DFT results

bond scission of CuF⁺ in vacuum leading to separated Cu⁺ and F | ωB97M-V//ωB97X-D3(BJ) (remark: not checked against measurements; the double hybrid and the other functionals disagree) | dissociation energy (T = 0 K) 1.55 eV
reactant complex (RC) for WF₆ + HN(CH₃)₂ → W(N(CH₃)₂)F₅ + HF (protolysis, gas phase), calculated as a singlet | PW6B95-D3(BJ)//ωB97X-D3(BJ) (remark: not checked against measurements) | enthalpy relative to the separated reactants at 298 K -63.8 kJ/mol
reaction Pt(cyclo[C(CH2)CHCHCHCH])* → Pt* + cyclo[C(CH2)CHCHCHCH]* on Si-terminated PtSi(011) (axes b < a < c) | optB88-vdW//rev-vdW-DF2 (remark: the same calculation in rev-vdW-DF2 missed its lab check; the saddle has no imaginary mode on a rigid slab) | forward barrier E_a,fwd, referenced to the adsorbed reactant 0.50 eV
initially clean asymmetric-dimer Si(100)-p(2×2) with HCl added to a coverage of 3.4 × 10¹⁴ cm⁻², recoil ejection of SiCl from the surface, COM kick to SiCl along the outward normal, 3 Si-Si bonds to slab, group's Si at depth 1.95 Å from topmost atom, A_cell = 1.18 nm², T = 0 K | HSE06 on r2SCAN geometries (remark: the same calculation in r2SCAN missed its lab check on differences between elements' cohesive energies) | frozen-fragment dissociation energy for loss of neutral SiCl 6.34 eV
the reaction Ru(cymene)* → Ru(cyclo[C(C(CH3)2)CHCHC(CH3)CHCH])* + H* on Ru(0001), cymene: p-cymene | harmonic transition-state theory on RPBE//rev-vdW-DF2 | base-10 logarithm of the forward reaction rate constant in s⁻¹ at 200 °C 0.5 | base-10 logarithm of the forward reaction rate constant in s⁻¹ at 300 °C 2.8 | base-10 logarithm of the forward reaction rate constant in s⁻¹ at 400 °C 4.4 | log10 of the reverse rate constant in s⁻¹ at 300 °C, per site at unit coverages 7.7
gaseous IrH2Cl, name: chlorodihydridoiridium | CCSD(T)//ωB97X-D3(BJ) (remark: not checked against measurements) | VIE 9.20 eV | adiabatic IP 9.11 eV | VEA 1.35 eV | AEA 2.54 eV | vertical electron detachment energy of the anion 2.95 eV
product complex for the gas-phase protonolysis reaction ZrF₄ + HCl → ZrClF₃ + HF, calculated as a singlet | r2SCAN-D4//ωB97X-D3(BJ) (remark: not checked against measurements) | enthalpy relative to the separated reactants at 298 K -14.1 kJ/mol
amorphous In-Ga-Zn oxide (In:Ga:Zn = 3:1:2), O atom (bonded to 3 In; 3.48 Å from the defect) at interstitial H (charge +1; as a hydroxyl; nearest metals Zn at 2.3 Å, Zn at 2.3 Å, In at 2.6 Å, In at 2.9 Å and In at 3.0 Å) | HSE06 on r2SCAN geometries (remark: such values missed their lab check; a learned potential made the glass) | ¹⁷O quadrupolar coupling constant C_Q 4.73 MHz
clean (110) surface of tungsten, reaction WOCl4 → WOCl3* + Cl* at a full inhibitor layer of butanethiol (bound by BuSH → C4H9* + S* + ½ H2; 2.7 per nm²), less one molecule per cell,, 1.48 nm² supercell, gas pressure 10 Pa | transition-state theory on r2SCAN+rVV10 (remark: not checked against measurements; an unconfirmed saddle; the product can fall back, so it assumes a further step that takes 1 s; with estimated vibrations) | log10(r_net / s⁻¹) per site at 250 °C, competing reactions neglected 3.2 | log10(r_net / s⁻¹) per site at 400 °C, competing reactions neglected 2.5 | log10(r_net / s⁻¹) per site at 550 °C, competing reactions neglected 2.0
ZrO₂ (Pca2₁, #29), substitutional hydrogen on the oxygen site (H_O), 4a site, nearest neighbours 3 Zr + 1 O, d_avg = 2.23 Å | DD-RSH-CAM (remark: the carriers may be the host's own; this method missed its lab check) | (+1/−1) CTL above the VBM 5.57 eV | (+1/−1) CTL below the CBM 0.89 eV
an isolated pair of neutral S and Te atoms, lowest electronic state found, classical scattering by the repulsive part of the potential, by centre-of-mass energy | scalar-relativistic LDA (remark: not checked against measurements) | σ_m at 100 eV 4.38 Å² | σ_m at 300 eV 2.60 Å² | σ_m at 1000 eV 1.34 Å²
interstitial O at the Σ = 51 asymmetric grain boundary (1 4̄ 0)/(1̄0 2̄ 7) (48.9°) in bcc-Mo, rank 89 among 121 sites, lowest MLIP energy first, solute density 0.81 nm⁻² | PBEsol + Landauer transport (remark: the same calculation in r2SCAN missed its lab check on pure metals' clean boundaries) | excess specific resistance relative to the clean boundary 0.024 fΩ m² | Sharvin-corrected specific resistance 1.01 fΩ m² | mean probability of electron backscattering into the (1 4̄ 0) grain for incidence from that grain 56.9 % | mean probability of electron backscattering into the (1̄0 2̄ 7) grain for incidence from that grain 54.7 % | Landauer conductance per unit area 0.5543 ×10¹⁵ S/m²
gas-phase dissociative ionization e⁻ + SiMe3(iBu) → SiMe2(iBu) + CH3⁺ + 2 e⁻ | B2GP-PLYP-D3(BJ)//ωB97X-D3(BJ) (remark: not checked against measurements) | 0 K thermochemical limit for the reaction 13.59 eV
amorphous Ga2O3, Ga atom (bonded to 4 O; 3.77 Å from the defect) at interstitial H (charge -1; as H on metal; nearest metals Ga at 1.6 Å, Ga at 2.5 Å, Ga at 2.6 Å, Ga at 2.8 Å and Ga at 3.7 Å) | DFT-r2SCAN (remark: not checked against measurements; a learned potential made the glass; usually not the lowest form at this charge; includes a lasting rearrangement of the glass; without the cell's charged background, about 0.2 eV higher per unit of positive charge; with the core hole its sign may differ) | ΔE_B(Ga 1s, initial state) with respect to the pristine-film Ga average -0.42 eV | Ga 1s binding energy shift in the initial-state approximation, relative to the same atom without the defect -0.07 eV
Gd-doped tetragonal (P42/nmc) ZrO₂ with Gd on 18.8% of cation sites and compensating vacancies on 4.69% of O sites, stress-free, Zr₂₆Gd₆O₆₁ SQS supercell, one configuration | HSE06 on r2SCAN+rVV10 geometries (remark: not checked against measurements; nearer to cubic than to tetragonal; 4f levels left out) | calculated band gap (counting any defect levels) 5.40 eV
amorphous Al₂O₃ surface bearing 7.2 OH groups per nm², reaction O-H* + MoCl5 → O-MoCl4* + HCl at a full inhibitor layer of aniline (bound by aniline + OH* → C6H6N* + H2O; 4.5 per nm²), simulation cell cross-section 1.11 nm² | optB88-vdW//r2SCAN+rVV10 (remark: not checked against measurements; from a constrained structure, not a true saddle; one patch of a glass that a learned potential made; the slab has a lower form) | E_TS − E(separated reactants) 3.59 eV | ΔE‡ (from the adsorbed state) 4.34 eV | E_TS(inhibited) − E_TS(uninhibited), each at its best site 4.82 eV